crystal, symmetry, theory, result
NbRhPb, #216, DFT (PBEsol), frequency of the lowest Γ-point optical mode (negative values denote imaginary frequencies) 162.4 cm-1; birefringence (n_e − n_o) 0.000
TiCr3, Immm, revTPSS, DOS within ~0.2 eV of E_F 0.829 states/eV per atom; average v_F 3.458 10⁵ m/s